Calculated properties

formula  symmetry  case  theory  remark  result  experimental value
rhombohedral ZnSiO3  R32, rhombohedral  -  PW91  doubtful: it includes the strain energy of another functional's geometry  E_form -2.09 eV per atom  ZnSiO3 (phase not stated): formation enthalpy -1260 kJ/mol (298 K)
rhombohedral Sb(10-11) slab  R-3m, rhombohedral  t_film = 3.6 Å  optB86b-vdW  -  E_vac − E_CBM 4.81 eV  -
rhombohedral GeSb2Se2Te2(10-11) slab  R-3m, rhombohedral  t_film = 3.5 Å  DFT-r2SCAN  -  surface formation energy 0.34 J/m2  -
orthorhombic MnZnF2Cl2  Cmmm, orthorhombic  -  PET-OMat-S (machine-learned potential)  -  lowest zone-center optical phonon frequency (negative if imaginary) 74.40 cm^-1  -
tetragonal calcium chromium oxide (CaCrO4)  I41/amd, tetragonal  (110)-oriented surface, t_film = 10.4 Å  r2SCAN+rVV10  doubtful  E_vac − E_CBM 5.22 eV  -
rhombohedral ordered ZnSe0.5Te0.5(11-20) slab  R3m, rhombohedral  t_film = 4.2 Å  DFT-PBE  -  average nearest-neighbor distance 2.459 Å; slab thickness d between the centres of the outermost atoms 2.785 Å; separation of the closest pair of atoms 2.405 Å  -
alpha-Pt2Si  -  Ge-on-Si substitution, 1 in every 8 substituted  MACE-MPA-0 (machine-learned potential)  doubtful  energy of substitution 1.02 eV  -
rhombohedral ScSbSeTe2  R3m, rhombohedral  -  PET-OMat-S+D3(BJ) (machine-learned potential)  -  shear modulus (VRH average) 20.80 GPa; Hill-averaged Young's modulus 52.34 GPa; C11 73.83 GPa; C12 21.17 GPa; C13 20.71 GPa; C33 55.09 GPa  -